Simulation summary

compound & symmetry & method & remark & magnetization M [Bohr magnetons per atom] \\
\hline
tetragonal Ruddlesden-Popper Hf2O7Sr3 & I4/mmm, No. 139 & HSE06+D3 & - & 0.00 \\
CrGeTa & P-62m, No. 189 & DFT-r2SCAN & - & 0.77 \\
ordered Na0.5Li0.5AgCl2 & P3m1, No. 156 & r2SCAN+rVV10 & - & 0.00 \\
Cs2TeO3 & P63cm & r2SCANh & - & 0.00 \\
HPdRb & Cmcm, No. 63 & DFT-r2SCAN & - & 0.00 \\
B2Ba12Cr10O31 & P-6, No. 174 & r2SCAN+U & - & 0.00 \\
AsCl4N3S20 & P1, No. 1 & r2SCAN+D4 & - & 0.00 \\
UAs2 & P4/nmm & DFT-PBE & - & 0.00 \\
Ga2S4Sr & I-4, No. 82 & vdW-DF3-opt2 & - & 0.00 \\
As3Y7 & P63mc, No. 186 & DFT-PBE & - & 0.05 \\
CaHfO3 & R32, No. 155 & DFT-r2SCAN & - & 0.00 \\
GeY2Zn & P21/m, No. 11 & BEEF-vdW & - & 0.00 \\
Co3FeLiS5 & P1, No. 1 & r2SCANh & - & 0.10 \\
Ba2Cd2Cu2S5 & C2/m, No. 12 & DFT-HSE06 & - & 0.00 \\
Sr2CdBi2 & Cmc21 & r2SCAN+rVV10 & - & 0.00 \\
Cs2Li2O4Si & P-1, No. 2 & DFT-r2SCAN & - & 0.00 \\
As2AuFeNa2 & P-4m2, No. 115 & DFT-r2SCAN & - & 0.00 \\
Bi2Ni3Se2 & R-3c, No. 167 & DFT-r2SCAN & - & 0.00 \\
Al2LiSc3 & P4/nmm, No. 129 & DFT-r2SCAN & - & 0.04 \\
skippenite (Bi2TeSe2) & R-3m & HSE06+D3 & - & 0.00 \\
ILu3O4 & P4/mmm, No. 123 & DFT-r2SCAN & - & 0.00 \\
Ra3Ho4O9 & R32 & DFT-r2SCAN & 4f moments left out & 0.00 \\
BaGaH4 & C2/m, No. 12 & DFT-HSE06 & - & 0.00 \\
ClI3Pt & I-4, No. 82 & r2SCAN+rVV10 & - & 0.00 \\